First-principles data

the LiVO3 (0001) surface (#148) was studied in r²SCAN, where its IP equals 6.57 eV.